Calculated properties

[ωB97X-D3(BJ)] gaseous MoBr4⁻, quartet, anion of: molybdenum tetrabromide: center-to-ligand d_min(Mo–Br) = 2.437 Å, max. central atom-ligand distance d(Mo-Br) = 2.498 Å, minimum Br-Mo-Br angle = 99 °, largest ∠Br–Mo–Br = 141 °